Simulation summary

Crystal	Space group	System	Theory	Remark	Result
NH(ads) layer on MoSi₂(110) (tetragonal phase, Mo/Si-term.)	-	1.25 nm² cell	rev-vdW-DF2	the surface itself rearranges	work function (11.2 per nm²) 2.51 eV; mean Bader charge per adsorbate (11.2 per nm²) -1.45 e
an adlayer of MeCp on Hf/N-terminated HfN(100)	-	1.54 nm² cell	rev-vdW-DF2	-	work function (2.6 per nm²) 3.01 eV; mean Bader charge per adsorbate (2.6 per nm²) -0.68 e; work function (3.2 per nm²) 3.54 eV; mean Bader charge per adsorbate (3.2 per nm²) -0.63 e
clean Cu(111)	-	full inhibitor layer of aniline (bound by aniline → C6H6N* + ½ H2), 1.48 nm² cell, 5.4 molecules per nm²	r²SCAN+rVV10	the full layer is unfavourable at 200 °C and 100 Pa	work function 3.88 eV
RhAl	Pm-3m	free-standing 0.82 nm diameter [100] nanowire, 12 atoms per repeat, as Al6Rh6	r2SCAN	this method missed its lab check on elements' work functions	work function 4.23 eV
clean W(110)	-	inhibitor layer of 1-octanethiol (bound by OctSH → C8H17S* + ½ H2), 1.48 nm² cell, 0.7 molecules per nm²	r²SCAN+rVV10	-	work function 4.04 eV
Ag	Fm-3m	free-standing 1.32 nm diameter [110] nanowire, 23 atoms per repeat	r2SCAN	this method missed its lab check on elements' work functions	work function 4.27 eV
H/NiAl(110) with 26.0 H atoms nm⁻² adsorbed on the originally clean surface	-	0.92 nm² cell	r²SCAN+rVV10	a rebuilt layer, which a real surface needn't reach; this method missed its lab check on level shifts	work function 4.62 eV; change in work function from the unmodified surface -0.25 eV
CoSi	P2₁3	freestanding 1.24-nm-thick (110)-oriented thin film, 24 atomic layers, both faces Si-terminated and cut 0.58 Å above the next Co/Si layer	r2SCAN	this method missed its lab check on elements' work functions; magnetic here, unlike the bulk, perhaps spuriously	work function 5.05 eV
Pt grown pseudomorphically on Ag(100)	-	1 monolayer	r²SCAN+rVV10	-	work function 5.83 eV; shortest distance from the first layer to substrate Ag 2.80 Å; Bader charge per atom of the first layer -0.21 e; magnitude of the top layer's Hirshfeld spin moment per atom 0.00 μB; top layer's d-band centre relative to the Fermi level -1.51 eV
Br-adsorbed Al(111) (θ = 1.2 Br/nm², initially adsorbate-free surface)	-	0.83 nm² cell	r²SCAN+rVV10	this method missed its lab check on level shifts	work function 4.81 eV; change in work function from the unmodified surface 0.62 eV
Nb	Im3̄m	freestanding 0.67-nm-thick (111)-oriented thin film, 7 atomic layers	RPBE on rescaled r²SCAN geometries	this method missed its lab check on elements' work functions	work function 3.44 eV
Si adatom layer on the (111) face of platinum	-	1.29 nm² cell	rev-vdW-DF2	-	work function (5.4 per nm²) 5.01 eV; mean Bader charge per adsorbate (5.4 per nm²) 1.08 e; work function (9.3 per nm²) 5.13 eV; mean Bader charge per adsorbate (9.3 per nm²) 0.82 e; work function (15.5 per nm²) 4.60 eV; mean Bader charge per adsorbate (15.5 per nm²) 0.42 e
bare C54-TiSi2(001)	-	full inhibitor layer of butanethiol (bound by BuSH → C4H9S* + H*), 1.57 nm² cell, 5.1 molecules per nm²	r²SCAN+rVV10	the slab has a lower form	work function 3.17 eV
single Sr atom on freestanding graphene with a double vacancy	-	where it lands, in a periodic sheet of 70 atoms	r²SCAN+rVV10	-	work function (on the atom's side) 2.73 eV
adsorbate layer of CHC on TaSi₂(101̄2) with Si termination	-	1.53 nm² cell	rev-vdW-DF2	the surface itself rearranges; lies above a mixture of thinner and denser layers in rev-vdW-DF2	work function (7.9 per nm²) 3.77 eV; mean Bader charge per adsorbate (7.9 per nm²) -1.90 e; work function (9.8 per nm²) 3.76 eV; mean Bader charge per adsorbate (9.8 per nm²) -1.76 e; work function (10.5 per nm²) 3.61 eV; mean Bader charge per adsorbate (10.5 per nm²) -1.70 e
one In atom on free-standing graphene with a single C vacancy whose 3 rim atoms are replaced by N	-	where it lands, in a periodic sheet of 71 atoms	r²SCAN+rVV10	-	work function (on the atom's side) 4.42 eV
C adatom layer on the (101̄5) face of ruthenium	-	1.35 nm² cell	rev-vdW-DF2	the surface itself rearranges; lies above a mixture of thinner and denser layers in rev-vdW-DF2	work function (11.8 per nm²) 5.55 eV; mean Bader charge per adsorbate (11.8 per nm²) -0.64 e
NiSi₂	Fm3̄m	freestanding 1.14-nm-thick (110)-oriented thin film, 6 atomic layers	r2SCAN	this method missed its lab check on elements' work functions	work function 4.62 eV
NbAs	I4₁md	freestanding 0.59-nm-thick (001)-oriented thin film, 4 atomic layers, unlike faces with the top one Nb-terminated, with 8.3 N atoms/nm² adsorbed in an ordered layer on the top face	r2SCAN	this method missed its lab check on elements' work functions	work function (mean of the top and bottom faces) 5.91 eV
pseudomorphic platinum on a single layer of WSe₂	-	1 monolayer	r²SCAN+rVV10	-	work function 5.19 eV; shortest distance from the first layer to substrate Se 2.36 Å; Bader charge per atom of the first layer -0.09 e; magnitude of the top layer's Hirshfeld spin moment per atom 0.63 μB; top layer's d-band centre relative to the Fermi level -1.77 eV
adsorbed CH₃ layer on Sc/Si-terminated ScSi(010) (lattice constants c < a < b)	-	1.16 nm² cell	rev-vdW-DF2	the surface itself rearranges	work function (10.3 per nm²) 4.25 eV; mean Bader charge per adsorbate (10.3 per nm²) -0.62 e; work function (11.2 per nm²) 4.55 eV; mean Bader charge per adsorbate (11.2 per nm²) -0.61 e
CH₃O adlayer on the Ru/Si-terminated RuSi(110) surface (CsCl structure)	-	0.97 nm² cell	rev-vdW-DF2	-	work function (5.1 per nm²) 3.67 eV; mean Bader charge per adsorbate (5.1 per nm²) -0.79 e; work function (6.2 per nm²) 3.72 eV; mean Bader charge per adsorbate (6.2 per nm²) -0.79 e; work function (8.2 per nm²) 3.63 eV; mean Bader charge per adsorbate (8.2 per nm²) -0.79 e
NO/Rh(211)	-	1.07 nm² cell	rev-vdW-DF2	-	work function (0.9 per nm²) 5.37 eV; mean Bader charge per adsorbate (0.9 per nm²) -0.38 e; work function (3.7 per nm²) 5.76 eV; mean Bader charge per adsorbate (3.7 per nm²) -0.33 e; work function (5.6 per nm²) 5.93 eV; mean Bader charge per adsorbate (5.6 per nm²) -0.36 e
an adlayer of atomic Cl on Co/Si-terminated CoSi2(110)	-	1.21 nm² cell	rev-vdW-DF2	-	work function (6.6 per nm²) 5.03 eV; mean Bader charge per adsorbate (6.6 per nm²) -0.62 e; work function (8.2 per nm²) 4.97 eV; mean Bader charge per adsorbate (8.2 per nm²) -0.62 e; work function (9.9 per nm²) 4.81 eV; mean Bader charge per adsorbate (9.9 per nm²) -0.62 e
RuAl	Pm3̄m	freestanding [111]-oriented nanowire, 0.57 nm in diameter,, 10 atoms per repeat, as Al5Ru5	r2SCAN	this method missed its lab check on elements' work functions; magnetic here, unlike the bulk, perhaps spuriously	work function 4.37 eV
an adlayer of HCOO on Ir(111)	-	1.03 nm² cell	rev-vdW-DF2	-	work function (5.8 per nm²) 3.83 eV; mean Bader charge per adsorbate (5.8 per nm²) -0.48 e; work function (6.8 per nm²) 3.64 eV; mean Bader charge per adsorbate (6.8 per nm²) -0.48 e; work function (7.8 per nm²) 3.46 eV; mean Bader charge per adsorbate (7.8 per nm²) -0.48 e
(CH₃)₃CN on Si-terminated t-WSi₂(112)	-	1.24 nm² cell	rev-vdW-DF2	the surface itself rearranges; may be far too high, as forms that rebuild the surface were set aside	work function (4.8 per nm²) 3.60 eV; mean Bader charge per adsorbate (4.8 per nm²) -1.39 e
pseudomorphic Zn on bare TiN(100)	-	3 monolayers	r²SCAN+rVV10	-	work function 4.38 eV; shortest distance from the first layer to substrate N 2.09 Å; Bader charge per atom of the first layer 0.09 e; magnitude of the top layer's Hirshfeld spin moment per atom 0.00 μB
pseudomorphically strained Ru thin film on an adsorbate-free ZrN(100) substrate	-	1 monolayer	r²SCAN+rVV10	-	work function 3.45 eV; shortest distance from the first layer to substrate N 1.98 Å; Bader charge per atom of the first layer -0.40 e; magnitude of the top layer's Hirshfeld spin moment per atom 0.00 μB; top layer's d-band centre relative to the Fermi level -0.90 eV
pseudomorphic Nb on monolayer WSe2	-	2 monolayers	r²SCAN+rVV10	-	work function 3.98 eV; shortest distance from the first layer to substrate Se 2.67 Å; Bader charge per atom of the first layer 0.43 e; magnitude of the top layer's Hirshfeld spin moment per atom 0.62 μB; top layer's d-band centre relative to the Fermi level 0.90 eV
adsorbate layer of CH₃ on Mo₅Si₃(110) with Si termination	-	1.01 nm² cell	rev-vdW-DF2	-	work function (1.0 per nm²) 4.71 eV; mean Bader charge per adsorbate (1.0 per nm²) -0.40 e; work function (3.0 per nm²) 4.29 eV; mean Bader charge per adsorbate (3.0 per nm²) -0.55 e; work function (6.0 per nm²) 3.98 eV; mean Bader charge per adsorbate (6.0 per nm²) -0.53 e
pseudomorphic Os on V(110)	-	2 monolayers	r²SCAN+rVV10	the slab's magnetism may be an artefact	work function 5.48 eV; shortest distance from the first layer to substrate V 2.57 Å; Bader charge per atom of the first layer -0.38 e; magnitude of the top layer's Hirshfeld spin moment per atom 0.00 μB; top layer's d-band centre relative to the Fermi level -1.88 eV